Calculated properties

[r²SCAN+rVV10] t-PbZr0.5Ti0.5O3(001) (space group P4mm) between TiN(001) electrodes in short circuit, 17 cation planes thick, ending in (Zr,Ti)O2, ordered alloy, rock-salt TiN strained to fit the film, abrupt single-domain model, at the interface that the polarization points toward (remark: not checked against measurements; the electrode is strained by up to 5.5%): areal density of contacts between titanium in the film and nitrogen in the electrode = 3.1 per nm², shortest Ti(film)–N(electrode) distance = 2.04 Å, mean contact distance d(Ti_film–N_electrode) = 2.04 Å, areal density of contacts between zirconium in the film and nitrogen in the electrode = 3.1 per nm², shortest Zr(film)–N(electrode) distance = 2.17 Å, mean contact distance d(Zr_film–N_electrode) = 2.17 Å